Simulation summary

Formula & Space group & System & Method & Remark & Result \\
\hline
cubic Li1 Na1 Se1(1 1 0) slab & #216 & slab thickness = 9.2 Å & HSE06@PBE & doubtful: the cells may differ in a second way, such as a distortion that only some of them made, so their differences needn't come from the stated change & ionization potential 5.1 eV \\
hexagonal C1 Nb2 P1(11$\bar{2}$0) slab & #194 & slab thickness = 8.2 Å & PET-OMat-S (machine-learned potential) & - & surface energy 2.2 J/m2 \\
rhombohedral perovskite CsGeBr$_3$ & - & Bi atom occupying a Ge lattice site ($\mathrm{Bi_{Ge}}$), on 1 of 7 sublattice sites & DFT (PBE) & - & substitution energy 1.1 eV \\
monoclinic Co4 Fe2 Ni1 & #12 & - & PET-OMat-S (machine-learned potential) & without LO-TO splitting & highest zone-center phonon 271 cm-1 \\
rhombohedral C1 Ge1 Hf1 W1 & #160 & N atom occupying a C lattice site ($\mathrm{N_{C}}$), on 1 of 7 sublattice sites & DFT (PBEsol) & - & substitution energy -0.6 eV \\
orthorhombic Ge1 Si11 & #25 & neutral H interstitial ($\mathrm{H_{i}}$), 24-site supercell & DFT (PBE) & - & largest shift of a host atom 0.500 Å \\
monoclinic Bi1 Br1 Cd1 O2(0 1 0) slab & #11 & slab thickness = 8.4 Å & DFT (PBE) & - & electron affinity 3.4 eV \\
orthorhombic Co2 Ni1 Si2 Ti1 & #26 & Al atom occupying a Si lattice site ($\mathrm{Al_{Si}}$) (next to 5 Co, 3 Ni, 2 Si and 2 Ti), 12.5% Al doping & DFT (PBEsol) & - & lattice constant a 3.516 Å; lattice constant b 7.579 Å; lattice constant c 5.179 Å; mean distance from the doped site to its 12 nearest neighbours 2.567 Å; change in volume per atom 0.621 % \\